HSE06 on r²SCAN+rVV10 geometries predicts that In-doped monoclinic ZrO2 (P21/c) with In on 6.25% of cation sites and charge-compensating vacancies on 1.56% of O sites (+2% biaxial strain relative to the polar phase's (001) plane, lowest-energy orientation for this phase, one Zr30In2O63 SQS cell) (remark: not checked against measurements) has a ΔE relative to the polar Pca2_1 film of -96.2 meV per formula unit.

LAK on r²SCAN geometries gives an O atom (neighbours Ga at 1.89 Å (which has 4 O), Zn at 1.93 Å (3 O), Zn at 2.02 Å (4 O), In at 2.59 Å (6 O); 3.14 Å from the defect) at an O vacancy holding one H (charge 0; as H on metal; the missing O was bonded to 3 In and 1 Zn; nearest metals Zn at 1.9 Å, In at 2.0 Å, In at 2.3 Å, In at 2.6 Å and Zn at 3.7 Å) in a-InGaZnO (In:Ga:Zn = 1:1:2) (remark: not checked against measurements; a learned potential made the glass; it may ionize in a larger cell; this form is never the stable one in HSE06) a ¹⁷O Fermi contact term of -108 MHz, a ¹⁷O HFC tensor principal value of least magnitude of -99.0 MHz, a principal ¹⁷O HFCC (middle in magnitude) of -100 MHz and a principal value of A(¹⁷O) with the largest magnitude of -124 MHz.

DD-r²SCAN gives a Ni-on-Ti substitution in anatase TiO2 [I4_1/amd] (spin state with total moment 1 μB for defect charge -1 and 2 μB for defect charge -2) (remark: the host also self-traps holes; such values missed their lab check) a vertical absorption energy for exciting a valence band electron to the defect at charge -1 of 2.84 eV.

DD-r²SCAN + one-dimensional multiphonon theory with HSE06 coupling gives Co on Al's site in rhombohedral LaAlO3 [R-3c] (net spin 2 μB at charge 0 and 3 μB at charge -1, in a metastable form at charge 0) (remark: a lower electronic state was found; from an extrapolated curve; other routes probably dominate; such values missed their lab check badly, and real capture can be far faster) a direct non-radiative multiphonon capture cross-section for holes at 300 K, defect initially in charge state -1 of 8.5e-18 cm².

PBEsol on r²SCAN geometries gives potassium impurity atoms dissolved in VN [P-6m2] (chemical potentials bounded by the elemental phases or spontaneous vacancy formation, competing compounds not considered) (remark: the same calculation in r2SCAN missed its lab check; a structure wasn't relaxed in its final electronic state; this route is in doubt) an equilibrium Ea for V-vacancy-assisted diffusion from the ground-state site, V-rich of 6.69 eV and an equilibrium Ea for V-vacancy-assisted diffusion from the ground-state site, N-rich of 3.93 eV.

r²SCAN+rVV10 predicts that the etch step (*N)SiF3 + HF(g) + iPrOH(g) → *NH + CH3(CH(CH3)(OH))(g) + SiF4(g) (HF breaking the last Si-N back bond, with iPrOH as the proton's relay; once the site has reacted with 2 HF) on β-Si3N4(0001) surface with 6.0 NH2 and 6.0 NH groups per nm² (1.50 nm² supercell) has a length of the N–H bond formed in the reaction, in the product geometry of 1.01 angstrom.

B2GP-PLYP-D3(BJ)//ωB97X-D3(BJ) gives dissociative electron attachment to gas-phase BH2(NiPr2) forming NiPr2⁻ and BH2 (remark: not checked against measurements) a thermochemical threshold at 0 K of 4.78 eV.

r²SCAN+rVV10 gives CO on the bare 4H-SiC(11-20) surface (intact molecule, surface coverage 0.93 nm^-2) a shortest interfacial C-Si bond, adsorbate C to substrate Si of 1.80 angstrom, a shortest interfacial O-Si bond, adsorbate O to substrate Si of 1.72 angstrom, a shortest C(ads)–C(surf) bond of 1.38 angstrom and a largest C-O bond length change, adsorbed minus free molecule of 0.225 angstrom.

PBEsol on HSE06 geometries gives a defect pair of the vacancy and the F interstitial in Ge (at the measured lattice, charge 0, spin 1/2, about Cs symmetry, nucleus: Ge with 3 Ge at 2.43 to 2.46 Å and 1 F at 2.80 Å, with the most spin) (remark: sensitive to the k-mesh; the isotropic part lacks core polarization) a ⁷³Ge Fermi contact hyperfine interaction of -155 MHz and a uniaxial part (A∥ − A_iso)/2 of the Ge-73 hyperfine tensor of -17.6 MHz.

DFT-r2SCAN gives WC [P-6m2] (isostructural with WC, stretched biaxially to equal strains in the (10-10) plane, thickness free to change) an E_strain at 0.8% biaxial strain of 3.8 meV per atom, an E_strain at 2% biaxial strain of 23.0 meV per atom, an E_strain at 4% biaxial strain of 88.1 meV per atom, an E_strain at 6% biaxial strain of 189.3 meV per atom, an E_strain at 8% biaxial strain of 320.7 meV per atom and an E_strain at 10% biaxial strain of 476.5 meV per atom.

r²SCAN+rVV10 gives SiMe3Cl adsorbed on GaAs(100)-(2×2), ending in As-S pairs (coverage 0.78 per nm², intact) (remark: not checked against measurements) an E_ads (negative for stable adsorption) of -0.59 eV.

r²SCAN on HSE06 geometries predicts that N on O's site next to a vacancy of O in rutile GeO2 [P42/mnm] (charge 0, spin 1/2, about C2v symmetry, nucleus: Ge with 6 O at 1.87 to 1.92 Å, 5.33 Å from the atom with the most spin, mean of 4 alike) (remark: this charge is never the stable one; the isotropic part lacks core polarization) has a ⁷³Ge Fermi contact hyperfine interaction of -11.9 MHz and a uniaxial part (A∥ − A_iso)/2 of the Ge-73 hyperfine tensor of -0.10 MHz.

r²SCAN on HSE06 geometries predicts that a defect pair of an Y-on-Hf substitution and the Cu interstitial in m-HfO2 (charge -1, spin 1/2, about C1 symmetry, nucleus: O with 1 Cu at 1.97 Å and 3 Hf at 2.12 to 2.16 Å, 1.97 Å from the atom with the most spin) (remark: this charge is never the stable one) has an electric quadrupole interaction constant eQV_zz/h of O-17 of -1.86 MHz and a Voronoi spin population of the atom of 0.075 electrons.

RPBE//rev-vdW-DF2 predicts that Al(C2H5)Cl adsorbed on the ZrAl3(110) surface, D0₂₃ structure, Al-terminated (remark: the same calculation in rev-vdW-DF2 missed its lab check) has a formation energy referenced to solid Al and gas-phase CH4, HCl and H2 of -0.13 eV.

r²SCAN on PBEsol geometries predicts that random substitution of nickel by chlorine in Ni2Al3 [P-3m1] (concentration 15% on the nickel sublattice, 6.0 per 100 sites overall) (remark: the lattice partly rebuilt itself on relaxing) has a density of states at the Fermi level of 0.23 states/(eV atom).

r²SCAN on r²SCAN+rVV10 geometries predicts that reacted SiMe3(NMe2) (turned into C5H16NSi (with H from the slab, with no bond to the surface)) on hydroxylated α-quartz SiO2(10-10) with 7.6 vicinal silanol groups per nm² (surface coverage 0.76 nm⁻²) (remark: other products may be lower) has a ΔE_vac (adsorbate-covered minus adsorbate-free surface) of -1.45 eV.

DFT-r2SCAN predicts that oxygen on the antimony sublattice at the Al-core 90° Shockley partial dislocation in AlSb [F-43m] (Burgers vector 1/6⟨112⟩, line along ⟨110⟩, glide plane (111), core structure: glide set, with the double-period reconstruction, one defect per 17.5 Å of line) (remark: this method missed its lab check in Si; the core shifts or is rebuilt, so it depends on the defects' spacing; includes the potential of a charged line, which depends on the cell) has a defect–dislocation binding energy at EF = EV + 0.31 eV, positive for attraction of 1.36 eV and a defect–dislocation binding energy at EF = EV + 0.85 eV, positive for attraction of 0.96 eV.

LAK on r²SCAN geometries gives an O atom (bonded to 1 In and 2 Ga; 2.74 Å from the defect) at an O vacancy holding one H (charge -1; as H on metal; the missing O was bonded to 1 In, 1 Ga and 1 Zn; nearest metals Ga at 1.8 Å, Zn at 2.1 Å, In at 2.6 Å, Zn at 3.0 Å and Ga at 3.2 Å) in a-InGaZnO (In:Ga:Zn = 1:2:1) (remark: such values missed their lab check; a learned potential made the glass; it may ionize in a larger cell; metals trap two of the electrons, and in HSE06 such forms are almost never as stable as charge +1) a ¹⁷O QCC (C_Q) of 5.67 MHz.

collision theory for hard spheres 5 Å across gives the gas-phase protolysis of the antimony complex Sb(N(CH3)2)3 by HI to give Sb(N(CH3)2)2I + HN(CH3)2 (remark: not checked against measurements; no saddle was found, and the real rate may be far lower) an upper bound on log10(k∞/cm³ molecule⁻¹ s⁻¹) at 100 °C of -9.6, an upper bound on log10(k∞/cm³ molecule⁻¹ s⁻¹) at 200 °C of -9.6, an upper bound on log10(k∞/cm³ molecule⁻¹ s⁻¹) at 300 °C of -9.5 and an upper bound on log10(k∞/cm³ molecule⁻¹ s⁻¹) at 400 °C of -9.5.

harmonic transition-state theory on RPBE//rev-vdW-DF2 gives the reaction Si2Cl6* → SiCl2SiCl3* + Cl* on Co/Si-terminated CoSi2(110) (remark: DFT didn't follow the whole path; the reactant is unbound in this method, so this means little) a lg(k_fwd/s⁻¹) at 200 °C of 5.2, a lg(k_fwd/s⁻¹) at 300 °C of 6.4 and a lg(k_fwd/s⁻¹) at 400 °C of 7.2.

r²SCAN with a full core hole gives an O atom (neighbours Ga at 1.79 Å (which has 4 O), In at 2.02 Å (5 O), In at 2.12 Å (6 O)) in amorphous In-Ga-O with In:Ga = 1:2 (defect-free, melt-quenched sample 3, broadened by 1 eV, energy scale aligned to the experimental peak of ZnO) (remark: such values missed their lab check; a learned potential made the glass) an O K-edge absorption onset at a cross section of 0.25 Mb of 532.22 eV, an intensity-weighted mean energy of the O K-edge absorption (528–548 eV) of 538.71 eV, a position of the 1st of 3 absorption peaks at the O K edge of 534.1 eV, an O K-edge photoabsorption peak location (no. 2 of 3) of 536.1 eV and a photon energy at the 3rd of 3 O K-edge absorption maxima of 539.4 eV.

HSE06-D3(BJ) on r²SCAN+rVV10 geometries gives a bilayer of GaSe-type GaInS2 (S-Ga-In-S from the bottom) in AbbA BccB stacking (registry given bottom first, anions in caps) (remark: not checked against measurements) an electrostatic potential offset between vacuum plateaus (top minus bottom) of -831.4 mV.

r²SCAN+rVV10 gives one Si guest atom on free-standing monolayer 1H-MoS2 with a top-and-bottom pair of V_S (closest possible) (at the saddle point for passage through the sheet) (remark: bonds of the sheet break open; within the noise) a ν̃ of the 3rd highest guest mode (rigid sheet, harmonic, imaginary as negative) of -67 1/cm.

HSE06 on r²SCAN geometries gives an O atom (bonded to 3 In and 1 Ga at 1.95 to 2.24 Å) in amorphous In-Ga-O with In:Ga = 3:1 (sample 7, generated by quenching, no defect introduced) (remark: such values missed their lab check; a learned potential made the glass) a ¹⁷O QCC (C_Q) of 2.26 MHz.